First-principles data

| Compound | Space group | Case | Method | Remark | Substitution energy [eV] |
|---|---|---|---|---|---|
| trigonal SiC | P3m1 | N_C (site 2 of 5), 1/20 substitution | PBEsol | - | -0.71 |
| orthorhombic Si2CGe | Pmm2 | Ga_Si (next to 2 Ge and 2 Si), 1/16 substitution | MACE-MPA-0 (machine-learned potential) | doubtful: it relaxed to a cell whose proportions differ from the given one's by over 8% | -0.03 |
| NaAlSi | P4/nmm | Ge substituting for Si, 1 in 8 | r²SCAN | - | -0.34 |
| hexagonal LiCsSO4 | P63 | Ba_Cs, 1/4 substitution | PBE | - | 1.14 |
| trigonal Sn2Ti2S7Se | P3m1 | Al_Sn (site 2 of 2), 1/6 substitution | PBE | doubtful: it includes the strain energy of another functional's geometry | -0.74 |
| rhombohedral ordered PbS0.5Te0.5 | R-3m | Bi_Te, 1/7 substitution | SevenNet-0 (machine-learned potential) | - | 1.23 |
| trigonal AlGaIn2P4 | P3m1 | Sn_Al, 1/4 substitution | PBEsol | - | 1.61 |
| fluorite-type Al2Pt | - | Sn_Al, 1/16 substitution | SevenNet-l3i5 (machine-learned potential) | - | 0.52 |
| orthorhombic ordered Sn0.5Si0.5O2 | Cmmm | Bi_Si, 1/4 substitution | SevenNet-0+D3(BJ) (machine-learned potential) | - | 5.57 |
| trigonal ordered InAs0.5P0.5 | P3m1 | Zn_In (next to 1 As and 3 P), 1/18 substitution | r²SCAN | - | 0.76 |
| monoclinic Al3Cu2Ir | C2/m | Ge_Al (14-fold site), 1/12 substitution | r²SCAN | doubtful: it includes the strain energy of another functional's geometry | 1.85 |
| tetragonal NbSF2 | P4/mmm | Ta_Nb, 1/8 substitution | PET-OMAD-S (machine-learned potential) | - | -0.10 |
| RuAl2 | P4/mmm | Ge substituting for Al, 1 in 16 | PBEsol | - | 0.50 |
| In2YAlN4 | Pm | Cd substituting for Y, 1 in 4 | PBEsol | - | 5.05 |
| cubic CaS | F-43m | Se_S, 1/16 substitution | WC | doubtful: it includes the strain energy of another functional's geometry | 0.35 |
| orthorhombic ZrSc2As2S2 | Pmmm | Se_S (next to 2 Sc and 2 Zr), 1/8 substitution | MACE-MPA-0 (machine-learned potential) | - | 0.19 |